bare Ru(0001) against SiOCH (modelled by methylated amorphous SiO2 with 2.8 Si-CH3 and 1.4 OH per nm²), initial uptake of bis(ethylcyclopentadienyl)ruthenium after the inhibitor 1,3-dimethylimidazol-2-ylidene (100 Pa; a layer with a one-molecule gap in each cell wherever it stays), precursor at 10 Pa by transition-state theory on optB88-vdW//r2SCAN+rVV10 (no better than guessing on published processes) (remark: r2SCAN+rVV10 missed its lab check on sticking probabilities; first steps on ideal surfaces, not a film's selectivity; one patch of a glass that a learned potential made; the slab may have a lower form; this approach missed its lab check on selectivity; uptake on Ru(0001) is rough; uptake on SiOCH may be too high) -> log10 of the ratio of the uptake rate on Ru(0001) to that on SiOCH at 250 °C 10.0, log10 of the ratio of the uptake rate on Ru(0001) to that on SiOCH at 350 °C 7.6